Calculated properties

DFT (PBEsol) run on β-K2SO4-type Ba2SiO4, Sc(Ba) defect (20-fold site), 1/8 substitution (remark: doubtful: two programs disagree under PBEsol) finished: maximum spin magnetic moment on a single atom = 0.462 μ_B
DFT (r2SCAN) run on CdZn2Se3 in P3m1, (11-20) surface, 4.1 Å film finished: E_surf = 0.30 J/m2
DFT (r2SCAN) run on monoclinic CdCu5As2S6Se2 in Pm, #6, dopants far apart finished: d_min(Cd–Cd) = 6.581 Å
WC run on triclinic FeGe3 in P-1, #2, neutral V(Ge) defect (site 3 of 3), Fe-rich case, periodic cell with 32 atoms (remark: doubtful: it includes the strain energy of another functional's geometry) finished: defect formation enthalpy ΔHf = 1.61 eV
PET-OMat-S (machine-learned potential) run on tetragonal Hf3NbAg4Ge8 in I4mm, #107 finished: polycrystalline transverse sound velocity = 2.161 km s⁻¹, Debye temperature ΘD from the average sound velocity = 275.2 K
rSCAN run on tetragonal CoSn2 in I4/mcm, #140, Nb(Sn) defect, Nb doping level: 6.25% finished: electronic density of states near the Fermi level (within about 0.4 eV) = 0.533 states/eV per atom
HSEsol run on (111) cubic WIr3 surface in Pm-3m, #221, thickness t = 8.9 Å finished: electronic density of states near the Fermi level (within about 0.2 eV) = 0.435 states/eV per atom
DFT (PBEsol) run on (010) monoclinic In4AlP2As3 surface in Cm, #8, thickness t = 6.3 Å finished: calculated Eg^dir = 0.683 eV